Computed values

With GGA-PBE, we obtain for the (001) surface plane of ordered Ge0.5Si0.5O2 (P21) (14.3 Å thin film) a conduction band minimum below the vacuum level of 5.46 eV. With GGA-PBE, we obtain for substitutional Sr in K (Im-3m) (1/32 substitution) a ΔE_sub of 0.40 eV. Calculations on the (110) surface plane of NiCu2Al (F-43m) (10.1 Å thin film) with GGA-PBEsol yield a WF of 4.91 eV. With SevenNet-l3i5 (machine-learned potential), we obtain for a Sb-on-Te substitution in rock salt PbTe (1/16 substitution) a ΔE_sub of 0.92 eV. Calculations on the (11-20) surface plane of InGaAsBi (R3m) (8.9 Å thin film) with GGA-PBE yield an ionization potential of 4.46 eV. With GGA-PBEsol, we obtain for the (11-20) surface of Al2CTe (R3m) (7.3 Å film) an ionization potential of 4.71 eV. Calculations on InB3N2P2 (Cm) with GGA-PBEsol yield an E_form of -0.07 eV/atom. With r²SCAN+rVV10, we obtain for Ni substituting for Mn in CaMnAsBi (I-4m2) (under +3% of biaxial strain in the (001) plane (on the ordered crystal's own axes), 1 in 10) a ΔE_sub of 1.06 eV. With PBE0@PBE, we obtain for the (100) surface plane of AgLiS (Cmcm) (6.8 Å thin film) a theoretical min. direct gap of 3.886 eV. Calculations on a (111) film of Ir (about 11 Å thick) with vdW-DF yield a WF of 5.28 eV. Calculations on the (11-20) surface plane of GeSi3C3Sn (P3m1) (5.1 Å thin film) with GGA-PBE yield a surface energy σ of 1.02 J/m2. With LDA, we obtain for a Sn-on-Sb substitution (next to 6 Te) in a sheet of GeSb2SeTe3 (dopant: Sn, 12.5%) a theoretical max. energy gap near E_F of 0.291 eV and a theoretical E_LUMO − E_HOMO of 0.000 eV. With r²SCAN+rVV10, we obtain for a 2D sheet of ordered Sn0.5Ge0.5Bi2Te4 (C2/m) (1-layer-thick film) (remark: doubtful: it includes the strain energy of another functional's geometry) an E_form of -0.17 eV/atom. With GGA-PBEsol, we obtain for the (010) surface plane of ordered AlP0.2As0.6Sb0.2 (Imm2) (8.2 Å thin film) (remark: doubtful: it includes the strain energy of another functional's geometry) a surface energy σ of 0.75 J/m2. Calculations on ordered Ge0.75Si0.25O2 (C2) with r²SCAN yield a unit-cell parameter a of 7.048 Å, a b lattice parameter of 7.039 Å and a c-axis lattice parameter of 7.021 Å. Calculations on the (11-20) surface plane of Sc2In (P63/mmc) (5.0 Å thin film) with MACE-MPA-0 (machine-learned potential) yield a surface energy σ of 0.94 J/m2. With GGA-PBEsol, we obtain for a neutral interstitial H atom in ordered Hf0.75Ti0.25O2 (I-42m) (24 atoms per supercell) a theoretical max. energy gap near E_F of 3.347 eV and a theoretical E_LUMO − E_HOMO of 0.000 eV. With GGA-PBEsol, we obtain for RuO2 (I41/amd) a DOS within ~0.2 eV of E_F of 0.682 states/eV per atom. With SevenNet-l3i5 (machine-learned potential), we obtain for Fe5Ni3B4 (Pm) an E_form of -0.29 eV/atom. With LAK, we obtain for a (110) slab of AlAs (with a thickness of about 8 Å) an ionization potential of 5.63 eV. With PBE0@PBE, we obtain for the (010) surface plane of Pb3SSe2 (Immm) (12.1 Å thin film) an ionization potential of 5.20 eV. With GGA-PBEsol, we obtain for a Ge-on-N substitution (site 1 of 3) in In2Al2N3P (Pmm2) (dopant: Ge, 16.7%) a DOS within ~0.4 eV of E_F of 0.261 states/eV per atom. Calculations on the (10-11) surface plane of TiO2 (P3221) (7.8 Å thin film) with GGA-PBEsol yield a surface energy σ of 0.28 J/m2. Experimentally, TiO2 (rutile, P42/mnm) has a mean surface energy of 2.2 J/m² (calorimetry). Calculations on Ba2ZnSb2 (C2/c) with HSE06@PBE yield a theoretical max. energy gap near E_F of 0.722 eV and a theoretical E_LUMO − E_HOMO of 0.722 eV.